With DFT (LDA), we obtain for Mg1 O3 Zn2 (I4/mmm) (uniaxially strained by -2.25% along [001], zero transverse strain) an electron effective mass of 0.26 electron masses.